Calculated properties

trigonal ordered PbSi1.25Ge0.75 in P3m1 by PBEsol (remark: doubtful: it includes the strain energy of another functional's geometry) => mixing energy relative to PbGe2 and PbSi2 in the P-6m2 structure 16.82 meV atom⁻¹